Calculated properties

When AlCuRu₂Sc₄ [#166] is calculated with r2SCAN meta-GGA, the quadrupole coupling size (Al) is 0.752 MHz and the highest NQR line (Al) is 0.226 MHz.

When RhRuTaGe [#119] is calculated with r2SCAN meta-GGA, the quadrupole coupling size (Ge) is 16.3 MHz and the highest NQR line (Ge) is 2.71 MHz.

We ran r2SCAN meta-GGA on Al₃ScLa₂ [#166] and found that its quadrupole coupling size (Sc) is 7.48 MHz, its highest NQR line (Sc) is 1.60 MHz, its field gradient Vzz (Al) is -2.59 ×10²¹ V/m², its field gradient's asymmetry (Al) is 0.28, its quadrupole coupling size (Al) is 9.19 MHz and its highest NQR line (Al) is 2.71 MHz.

When CuRb₂Cl₅ [#107] is calculated with r²SCAN+rVV10, the quadrupole coupling size (Cu) is 89.2 MHz and the highest NQR line (Cu) is 44.6 MHz.

When HfLaSbO₆ [#163] is calculated with r2SCAN meta-GGA, the quadrupole coupling size (Hf) is 1263 MHz, the highest NQR line (Hf) is 271 MHz, the field gradient Vzz (Sb) is 1.78 ×10²¹ V/m², the field gradient's asymmetry (Sb) is 0.00, the quadrupole coupling size (Sb) is 23.4 MHz and the highest NQR line (Sb) is 7.01 MHz.

We ran r2SCAN meta-GGA on Am(SO4)(OH) [P21/c] and found that its quadrupole coupling size (S) is 2.52 MHz and its highest NQR line (S) is 1.31 MHz.

When Ir₂HfScCa [#119] is calculated with r2SCAN meta-GGA, the quadrupole coupling size (Sc) is 12.8 MHz, the highest NQR line (Sc) is 2.75 MHz, the field gradient Vzz (Hf) is 11.4 ×10²¹ V/m², the field gradient's asymmetry (Hf) is 0.00, the quadrupole coupling size (Hf) is 929 MHz and the highest NQR line (Hf) is 199 MHz.

We ran r2SCAN meta-GGA on Hf2TiAgC [P4/mmm] and found that its quadrupole coupling size (Ti) is 79.1 MHz, its highest NQR line (Ti) is 16.9 MHz, its field gradient Vzz (Ag) is -1.84 ×10²¹ V/m², its field gradient's asymmetry (Ag) is 0.00, its field gradient Vzz (C) is -0.19 ×10²¹ V/m² and its field gradient's asymmetry (C) is 0.00.

We ran r2SCAN meta-GGA on OsCsO₄ [#88] and found that its quadrupole coupling size (O) is 4.13 MHz and its highest NQR line (O) is 1.11 MHz.

We ran r²SCAN+rVV10 on Re₂NS₂Cl₁₁ [#15] and found that its quadrupole coupling size (N) is 3.81 MHz, its highest NQR line (N) is 2.90 MHz, its field gradient Vzz (S) is 20.1 ×10²¹ V/m², its field gradient's asymmetry (S) is 0.85, its quadrupole coupling size (S) is 33.7 MHz and its highest NQR line (S) is 18.8 MHz.

We ran r²SCAN+U+rVV10 on Mn₂Tl₃RbCl₉ [#164] and found that its quadrupole coupling size (Mn) is 10.5 MHz and its highest NQR line (Mn) is 3.15 MHz.

When Au₃Cu₃Mn [#176] is calculated with r2SCAN meta-GGA, the quadrupole coupling size (Cu) is 10.3 MHz and the highest NQR line (Cu) is 5.17 MHz.

When Ni2IrZn4 [I4/mmm] is calculated with r2SCAN meta-GGA, the quadrupole coupling size (Zn) is 25.8 MHz and the highest NQR line (Zn) is 6.82 MHz.

We ran r2SCAN meta-GGA on Sc4BBr2Cl3 [C2/m] and found that its quadrupole coupling size (Br) is 53.7 MHz and its highest NQR line (Br) is 27.4 MHz.

We ran r²SCAN+rVV10 on ThMnTe₃ [#63] and found that its quadrupole coupling size (Th) is 1024 MHz and its highest NQR line (Th) is 284 MHz.

When AlBaLiAs₂ [#12] is calculated with r2SCAN meta-GGA, the quadrupole coupling size (Ba) is 35.5 MHz, the highest NQR line (Ba) is 20.1 MHz, the field gradient Vzz (Al) is -0.77 ×10²¹ V/m², the field gradient's asymmetry (Al) is 0.04, the quadrupole coupling size (Al) is 2.72 MHz and the highest NQR line (Al) is 0.816 MHz.

We ran r2SCAN meta-GGA on Sc₄Ca₂P₃O₂ [#139] and found that its quadrupole coupling size (Sc) is 26.5 MHz, its highest NQR line (Sc) is 5.45 MHz, its field gradient Vzz (O) is 0.08 ×10²¹ V/m², its field gradient's asymmetry (O) is 0.00, its quadrupole coupling size (O) is 0.052 MHz and its highest NQR line (O) is 0.016 MHz.

When MnZrGe [#129] is calculated with r2SCAN meta-GGA, the quadrupole coupling size (Mn) is 3.66 MHz, the highest NQR line (Mn) is 1.10 MHz, the field gradient Vzz (Ge) is 1.61 ×10²¹ V/m², the field gradient's asymmetry (Ge) is 0.00, the quadrupole coupling size (Ge) is 7.63 MHz and the highest NQR line (Ge) is 1.27 MHz.

When Al₆Ag₁₂Mg [#148] is calculated with r2SCAN meta-GGA, the quadrupole coupling size (Al) is 1.28 MHz and the highest NQR line (Al) is 0.347 MHz.

When NiCoFe₆ [#166] is calculated with r2SCAN meta-GGA, the quadrupole coupling size (Ni) is 0.970 MHz and the highest NQR line (Ni) is 0.485 MHz.

We ran r2SCAN meta-GGA on InCu₂Sc₂ [#136] and found that its quadrupole coupling size (In) is 205 MHz and its highest NQR line (In) is 34.2 MHz.

We ran r2SCAN meta-GGA on Zn₄CuNi₃ [#139] and found that its quadrupole coupling size (Zn) is 5.24 MHz and its highest NQR line (Zn) is 1.41 MHz.

We ran r2SCAN meta-GGA on KLiSO4 [P63] and found that its quadrupole coupling size (Li) is 0.051 MHz, its highest NQR line (Li) is 0.026 MHz, its field gradient Vzz (S) is 0.33 ×10²¹ V/m², its field gradient's asymmetry (S) is 0.00, its quadrupole coupling size (S) is 0.562 MHz and its highest NQR line (S) is 0.281 MHz.

We ran r2SCAN meta-GGA on Cu₂Pd₈Sb [#12] and found that its quadrupole coupling size (Sb) is 85.4 MHz and its highest NQR line (Sb) is 23.4 MHz.